DFT results

AgMg2AlS4 [I-42m], neutral Mg-site vacancy (V_Mg), Mg-rich
functional: DFT (r2SCAN)
unrelaxed formation energy: 6.08 eV
change of net moment: 2 μB

Ag3PS4 [Pmn21], neutral S-site vacancy (V_S), 2a position, fractional coordinates 0, 0.81, 0.15, sulfur-rich environment
functional: DFT (r2SCAN)
unrelaxed formation energy: 1.89 eV
change of net moment: 0.0 μB